Computed values

formula, space group, case, method, result, observed
Mg4Al3Ru(HPO4)4(PO4)4·8H2O, P1, -, r2SCAN, ΔH_f -2.0 eV per atom, -
HfTa2Se6, C2/m, -, r2SCAN+D4, net magnetization 0.0 μ_B/atom, -
KAlTe2, C2/c, (001) surface plane, r2SCAN+rVV10, surface energy γ 0.2 J m⁻², -
Ti2TaWB4, Pmm2, -, r2SCAN, bulk modulus B_0 276 GPa, -
ordered Mg0.5Zn0.5S, P-4m2, -, r2SCAN, ΔH_f -1.3 eV per atom, -
Ta2Nb3, Fmmm, interstitial H, r2SCAN, binding energy of an extra hydrogen atom to the host lattice 0.52 eV; change in cell volume induced by one extra hydrogen atom 2.9 Å³; M_tot(host cell + one H atom) − M_tot(host cell) 0.00 μB, -
Y12Bi3AsO28, C2/m, -, r2SCANh, net magnetization 0.0 μ_B/atom, -
LaSb3Se6, P21/m, -, r2SCAN+rVV10, bulk modulus B_0 31 GPa, -
Pb4(CO3)Cl6·H2O, P21/m, -, r2SCAN+rVV10, crystal density 5.89 g/cm³; energy relative to competing phases -5 meV/atom; crystal binding energy relative to isolated atoms 4.02 eV per atom, "density 5.71 g/cm³ (barstowite, measured specific gravity)"
Cd2TiO4, Pbam, -, r2SCAN, bulk modulus B_0 168 GPa, -
Fe5Al6, I4/mmm, -, BEEF-vdW, crystal density 5.40 g/cm³; energy relative to competing phases 3 meV/atom; electronic density of states at the Fermi level N(E_F) 0.48 per eV per atom, -
MgMnTiS4, Imma, -, r2SCAN, ΔH_f -1.4 eV per atom, -
D019 Ni3Sn, -, "(11-20) surface plane, nonmagnetic calculation", r2SCAN, work function 4.3 eV, -
inverse spinel magnesium indium oxide, Imma, -, HSE06, calculated band gap 3.0 eV, -
Mn3Ni, P63/mmc, -, r2SCAN, ΔH_f -0.1 eV per atom, -
Ca2In, Pnma, (210) surface, PBEsol, work function 3.1 eV, -
Ba6Bi3O2, I4/mmm, -, r2SCAN+rVV10, lowest antisite pair formation energy 1.56 eV, -
AgPN2, I-42d, (100) surface, r2SCAN+rVV10, valence band maximum below the vacuum level 5.5 eV, -
VFe14Ge, Cmmm, -, r2SCAN, net magnetization 2.1 μ_B/atom, -
Ca3GaN3, P63/m, "element: N, hole: whole", "r2SCAN, with a whole hole", first inflection point of the N K-edge with a full core hole 396.2 eV; photon energy of the first N K-edge NEXAFS peak (FCH) 397.0 eV; absorption cross-section at the first N K-edge peak with a full core hole 0.960 Mb; energy of the strongest N K-edge peak (full core hole) 400.8 eV, -
AgScW2O8, P2/c, -, an optimally tuned hybrid with spin-orbit coupling, calculated band gap 3.7 eV, -
Ag2AlBS4, I-4, -, DD-RSH-CAM with spin-orbit coupling, calculated band gap 3.7 eV, -
HfWSi, Pnma, (210) surface plane, the study of adsorption in HSE06 (starting from r2SCAN's structures), hybrid-DFT (HSE06) adsorption energy for *O -1.97 eV, -
CrSi15(CN2)8N16, P1, -, r2SCAN, volume per atom 13 Å3/atom, -